Computed values

## MgSc2Te4 (space group R-3m)
HSE06+D3 results
calculated minimum direct energy gap: 2.373 eV

## rhombohedral In₂Al₂PAs₃ (space group R3m), sheared by +1.12% between the [11̄00] and [112̄0] axes
DFT (LDA) results
calculated minimum direct energy gap: 0.743 eV